{"compound": "interfacial Cr in the Mo(110)/Si3N4(0001) coincidence interface (beta polymorph of Si3N4)", "system": "interfacial solute density of one atom per 1.05 nm², 15:2 surface cells in coincidence at 19.5°, Si3N4 side strained by 3.6% and 1.5%", "method": "r2SCAN meta-GGA", "remark": "not checked against measurements; an idealized interface, with no sites tried inside the Si3N4; the fracture surfaces are metastable", "free-surface segregation energy of a solute from a substitutional site in bulk Mo to the Mo fracture surface (negative if bound) [eV]": -0.38}
{"compound": "In at the coincidence interface of Mo(110) with Ta-terminated WC-type TaN(0001)", "system": "one solute atom per 1.05 nm², matched at 15:14 surface cells, rotated by 0.4°, TaN strained by 1.4% and -0.7%", "method": "r2SCAN meta-GGA", "remark": "not checked against measurements; an idealized interface, with no sites tried inside the TaN; the host has moments that may be an artifact", "E_seg^FS, solute from a bulk substitutional site in Mo to the TaN fracture surface (negative = binding) [eV]": -1.81}
{"compound": "V at the coincidence interface of Mo(110) with bcc Ta(110)", "system": "one solute atom per 0.63 nm², matched at 9:8 surface cells, rotated by 19.5°, Ta strained by 1.1% and 1.1%", "method": "r2SCAN meta-GGA", "remark": "not checked against measurements; an idealized interface, with no sites tried inside the Ta; an atom of the conductor has entered the other material", "segregation energy E_seg^surf for the Ta free surface exposed by fracture, measured from a substitutional bulk Mo site (< 0 if bound) [eV]": 1.04}
{"compound": "Zn at the Mo(110)/Ru(0001) coincidence interface", "system": "solute coverage 1 atom per 1.05 nm², 15:16 coincidence cell, 24.7° rotation, Ru strained 3% and 0.9%", "method": "r2SCAN meta-GGA", "remark": "not checked against measurements; an idealized interface, with no sites tried inside the Ru", "segregation energy E_seg^surf for the Ru free surface exposed by fracture, measured from a substitutional bulk Mo site (< 0 if bound) [eV]": -0.85}
{"compound": "Ni at the Σ11 (113)[1-10] symmetric tilt grain boundary in bcc Mo", "system": "one solute atom per 0.99 nm²", "method": "r2SCAN meta-GGA", "remark": "not checked against measurements", "E_seg^FS (substitutional site in bulk Mo → most stable site on either fracture surface, negative = bound) [eV]": -1.48}
{"compound": "Cu at the coincidence boundary between Mo (110) and 3C-SiC (111) terminated by Si", "system": "interfacial solute density of one atom per 0.84 nm², 6:5 surface cells in coincidence at 19.5°, SiC side strained by 2.3% and 0.2%", "method": "r2SCAN meta-GGA", "remark": "not checked against measurements; an idealized interface, with no sites tried inside the SiC", "free-surface segregation energy of a solute from a substitutional site in bulk Mo to the Mo fracture surface (negative if bound) [eV]": -1.25}